According to HSE06, MgCdHg2Se4 (I-42m) (+1.6% axial strain in the [100] direction) has a cell parameter along the c axis of 12.09 Å, a mass density of 6.194 g/cc, a mean NN distance of 2.618 Å, a shortest Mg–X distance (X in the first shell) of 2.586 Å, a distance from Mg to its farthest first-shell neighbor of 2.586 Å and a mean lateral strain ε_lat of -0.659 %.
At the r²SCAN level, calcium sulphide (P63/mmc) (+0.5% axial strain in the [11-20] direction) shows a cell parameter along the c axis of 6.904 Å, a mass density of 2.542 g/cc, a mean NN distance of 2.866 Å, a shortest S–X distance (X in the first shell) of 2.866 Å, a distance from S to its farthest first-shell neighbor of 2.871 Å and a mean lateral strain ε_lat of -0.113 %. Measurements on unstrained CaS (cubic, Fm-3m) find a density of 2.61 g/cm³ (theoretical density).
According to HSE06+D3, nitrogen (P63/mmc) (+3% axial strain in the [11-20] direction) (remark: doubtful: two programs disagree under rev-vdW-DF2) has a cell parameter along the c axis of 7.380 Å. In the lab, unstrained N2 (hcp (A3), P63/mmc) shows a = 4.039, c = 6.67 Å.
According to r²SCAN, InAl2P2As (P3m1) (+3% (10-10) biaxial strain) has a cell parameter along the c axis of 10.18 Å, a mass density of 3.547 g/cc, a mean NN distance of 2.460 Å, a shortest As–X distance (X in the first shell) of 2.490 Å, a distance from As to its farthest first-shell neighbor of 2.584 Å and an out-of-plane strain normal to (10-10) of -1.894 %.
According to r2SCAN+D3(BJ), Na2PtI6 (R-3) (-1.5% axial strain in the [11-20] direction) has a cell parameter along the c axis of 19.11 Å, a mass density of 5.328 g/cc, a mean NN distance of 2.797 Å, a shortest Na–X distance (X in the first shell) of 3.134 Å, a distance from Na to its farthest first-shell neighbor of 3.193 Å and a mean lateral strain ε_lat of 0.484 %.
According to HSE06, BaMnWO6 (P312) (+2% uniaxial strain along [11-20]) has a cell parameter along the c axis of 5.711 Å, a mass density of 6.030 g/cc, a mean NN distance of 1.987 Å, a shortest Ba–X distance (X in the first shell) of 2.690 Å, a distance from Ba to its farthest first-shell neighbor of 2.706 Å and a mean lateral strain ε_lat of -0.689 %.
At the HSE06 level, InAl3PSb3 (R3m) (-1% uniaxial strain along [11-20]) shows a cell parameter along the c axis of 42.25 Å, a mass density of 4.356 g/cc, a mean NN distance of 2.571 Å, a shortest P–X distance (X in the first shell) of 2.365 Å, a distance from P to its farthest first-shell neighbor of 2.614 Å and a mean lateral strain ε_lat of 0.247 %.
At the GGA-PBEsol level, Cd2B (P-3m1) (remark: doubtful) shows a cell parameter along the c axis of 11.10 Å.